Formula  Symmetry  System  Functional  Remark  Result
gas-phase protolysis MoCp2Cl2 + CH3OH → Mo(CH3O)CpCl2 + CpH  -  -  ωB97X-D3(BJ)  -  entropy of activation at 298 K and 1 bar relative to the separated reactants on the triplet path -159.4 J/(mol K); vibrational zero-point energy of the triplet transition state relative to that of the isolated reactants -14.0 kJ mol⁻¹
alpha-quartz SiO2  P3221, trigonal  Li-S pair (Li_i–S_O), overall spin moment 0 μB when the defect charge is +1, 1 μB when it is 0  HISS  one charge is never the lowest (negative U); the pair isn't bound at some charges; from an extrapolated curve; such values missed their lab check  reorganisation energy λ for q = 0, starting at the q = +1 equilibrium geometry 3.62 eV
free-standing (111) slab of polar orthorhombic (Pca21) Hf0.5Zr0.5O2 with 6 cation layers  -  polar axis c, Hf and Zr in alternate planes, 1×2 cell, with 2 × (OH⁻ added on the positive face and H⁺ added on the negative face), doped with 1 Si for Hf per 91 Å² cell, dopants in the middle layers  one-shot HSE06 on r2SCAN+rVV10 orbitals and geometries  not checked against measurements; sensitive to the arrangement of H; the k-mesh can miss a band edge  IE (positive polar face) 7.35 eV; ionisation energy at the polarisation's negative face 6.71 eV; electron affinity of the positive polar surface 2.11 eV; EA (negative polar face) 1.47 eV; calculated band gap (counting any surface states) 5.2 eV
hexagonal La2O3  P-3m1, trigonal  vacancy-Zr pair (V_O–Zr_La), charge 0, spin 1/2, on the O site with 4 La at a mean 2.39 Å, about Cs symmetry, nucleus: Zr with 4 O at 2.06 to 2.24 Å, part of the defect and with the most spin  hybrid DFT (HSE06)  not checked against measurements; this charge is never the stable one  CQ(⁹¹Zr) -79.2 MHz; quadrupole asymmetry parameter 0.15
ZnO  -  Pd substitutional on Zn (Pd_Zn), charge -1, spin 1/2, about Cs symmetry, nucleus: Zn with 4 O at 1.95 to 1.98 Å, 2.96 Å from the atom with the most spin, mean of 2 alike  r2SCAN on HSE06 geometries  the isotropic part lacks core polarization  isotropic hyperfine coupling constant of ⁶⁷Zn -6.95 MHz; axial hyperfine parameter b(⁶⁷Zn) (where A∥ = a + 2b) -0.77 MHz
gaseous La(C9H15O2)3(phen) (C9H15O2 has SMILES CC(C)C(=O)C=C([O-])C(C)C)  -  from the crystal with space group P21/c, 4 formula units per primitive cell, hypothetical packing copied from the Dy analogue  rev-vdW-DF2  -  magnitude of the molecular dipole 6.51 D; La-O bond length (avg.) 2.452 Å; La-N bond length (avg.) 2.748 Å
hexagonal Re  P63/mmc, hexagonal  vacancy-assisted Mg migration, on the Re sublattice, in a pair with one Re vacancy  optB86b-vdW on r2SCAN geometries  the same calculation in r2SCAN missed its lab check on differences between solutes  activation energy for diffusion including vacancy formation, thermal equilibrium vacancies 4.81 eV; activation energy for diffusion with a frozen-in vacancy concentration 1.47 eV
monoclinic HfO2  P21/c  C on O's site next to Sn on Hf's site, on the O site with 4 Hf neighbours at a mean 2.20 Å, net spin 2 μB at charge 0 and 1 μB at charge -1, in a metastable form at charge 0  HISS  one charge is never the lowest (negative U); such values missed their lab check  reorganisation energy λ for q = 0, starting at the q = -1 equilibrium geometry 1.07 eV; Huang–Rhys factor S for relaxation in charge state 0 from the geometry of charge state -1 29; effective phonon energy ħΩ in charge state 0, along the 0/-1 configuration coordinate 30 meV; reorganisation energy λ for q = -1, starting at the q = 0 equilibrium geometry 1.09 eV; Huang–Rhys factor S for relaxation in charge state -1 from the geometry of charge state 0 29; effective phonon energy ħΩ in charge state -1, along the 0/-1 configuration coordinate 31 meV
Os2Al3  I4/mmm  free-standing 3.09 nm thick (101) film, 51 atomic layers, both faces Al-terminated and cut 0.59 Å above the next Al layer  PBEsol + non-self-consistent spin-orbit coupling on rescaled r2SCAN geometries  functionals differ widely on its moments; run without spin, though it may be magnetic  DOS at EF 0.397 states/(eV atom)
a CuInP2S6-type monolayer of CuBiP2Se6  -  relaxed from a polar start, dipole pointing up  DFT (PBEsol)  not checked against measurements; another form is lower than the polar one  lattice constant a 6.497 Å; geometric thickness (between the outermost planes of atomic centers) 3.53 Å; perpendicular 2D polarization P⊥ (positive from bottom to top) 2.87 pC/m; vacuum-to-vacuum electrostatic potential step (top minus bottom) 0.325 V
RhHCl2 + SiH4 → RhH2Cl + SiH3Cl (gas-phase ligand exchange)  -  -  ωB97X-D3(BJ)  -  R_Rh–Cl (reacting bond in reactant 1) 2.19 Å; Mayer bond index for the Rh-Cl bond that reacts in the first reactant 1.07; Hirshfeld charge of Rh in the first reactant 0.44 e; length of the reacting Si–H bond in the second reactant 1.48 Å; Mayer bond index for the Si-H bond that reacts in the second reactant 0.96; charge on the silicon centre in the second reactant by Hirshfeld partitioning 0.29 e
amorphous In-Ga mixed oxide with a molar In-to-Ga ratio of 1:5  -  O atom (neighbours Ga at 1.84 Å (which has 4 O), Ga at 1.89 Å (4 O), In at 2.20 Å (5 O); 2.44 Å from the defect) at an O vacancy (charge +2; the missing O was bonded to 3 Ga; nearest metals Ga at 2.1 Å, Ga at 2.6 Å, Ga at 2.7 Å, Ga at 3.1 Å and Ga at 3.4 Å), broadening = 1 eV, energy calibrated to expt. ZnO peak  r2SCAN with a full core hole  such values missed their lab check; a learned potential made the glass; includes a lasting rearrangement of the glass  onset energy of the oxygen K-edge NEXAFS spectrum at the 0.25 Mb level 532.54 eV; center of mass of the O K-edge XAS spectrum between 528 and 548 eV 538.45 eV; 1st peak energy in O K-XANES (of 3 peaks) 533.9 eV; O K-edge absorption peak energy (2nd of 3 peaks) 536.6 eV; O K-edge photoabsorption peak location (no. 3 of 3) 547.0 eV